r2SCAN+D3(BJ) gives LiHgBr3 (C2/m) (-0.5% biaxial strain in the (001) plane) a longest center-to-vertex distance in the Li coordination polyhedron of 2.737 Å and an out-of-plane strain ε⊥ for the (001) orientation of 0.345 %.